DFT results

tetragonal Hf$_2$O$_8$RuSi (#115), under 1.5 GPa | PBE | density of electronic states g(E) within roughly 0.4 eV on either side of the Fermi level: 0.107 states/eV per atom
hexagonal ordered In$_{0.5}$Ga$_{0.5}$Se (#186) | SevenNet-l3i5+D3(BJ) (machine-learned potential) | Hill shear modulus: 12.22 GPa | isotropic Young's modulus in the Voigt–Reuss–Hill (VRH) scheme: 32.42 GPa | elastic tensor component C$_{11}$: 66.91 GPa | elastic tensor component C$_{12}$: 34.59 GPa | elastic tensor component C$_{13}$: 12.96 GPa | elastic tensor component C$_{33}$: 41.99 GPa
cubic CoPt (#221) | PBE (remark: without LO-TO splitting) | highest optical phonon frequency at Γ: 195 cm-1
orthorhombic MoO$_9$W$_2$ (#65) | PBEsol (remark: doubtful: it includes the strain energy of another functional's geometry) | formation enthalpy: -2.06 eV/atom
rhombohedral In$_8$SSe$_6$Te (#160) | r2SCAN+D3(BJ) | average electron effective mass: 0.11 m0
Ni4AuCuSn2 (R-3m) | PBE | density of electronic states g(E) within roughly 0.2 eV on either side of the Fermi level: 0.541 states/eV per atom
orthorhombic Al$_4$AsNP$_2$ (#38), under 8 GPa | PBEsol | volume: 16.7 Å³/atom
Lu4CoGa6Al6 (Im-3m) | PBE | lattice parameter a: 8.474 angstrom
tetragonal AsCu$_2$GeP (#99) | PBE | volume: 18.1 Å³/atom
Cr2MoO9 (Cmmm), at 5 GPa | PBE (remark: doubtful) | density of electronic states g(E) within roughly 0.4 eV on either side of the Fermi level: 0.344 states/eV per atom
trigonal Mg$_3$Se$_2$Te (#156) | r²SCAN | D$_{calc}$: 3.463 g/cm³ | mean nearest-neighbour distance: 2.608 angstrom | lattice parameter a: 4.323 angstrom | cell parameter along the c axis: 10.62 angstrom | mean distance d$_{avg}$ of the 4 nearest atoms from the Mg site: 2.653 angstrom
cubic ordered ZnTe$_{0.75}$Se$_{0.25}$ (#215) | LDA | B$_0$: 59 GPa
monoclinic GeNiPdSi (#6), +4.5% isotropic strain within the (001) plane | PBEsol | volume: 14.4 Å³/atom
orthorhombic InLuV (#42) | revPBE | density of electronic states g(E) within roughly 0.4 eV on either side of the Fermi level: 0.621 states/eV per atom | maximum spin magnetic moment on a single atom: 2.652 Bohr magnetons
tetragonal HfO$_6$Pb$_2$Ti (#123), under 15 GPa | PBE | volume: 12.4 Å³/atom
rhombohedral BiSb$_3$Te$_6$ (#160) | PBE+D3(BJ) | volume: 32.0 Å³/atom